Formula  System  Method  Remark  l = 1 component of the spin population in the atom's PAW sphere [electrons]
ferroelectric orthorhombic HfO2  O vacancy adjacent to a Si dopant on a Hf site, charge -3, spin 1/2, on the O site with 3 Hf at a mean 2.10 Å, about C1 symmetry, nucleus: O with 1 Si at 1.79 Å and 2 Hf at 2.08 to 2.11 Å, 1.79 Å from the atom with the most spin  DFT-HSE06  the electron may be partly the host's own  0.015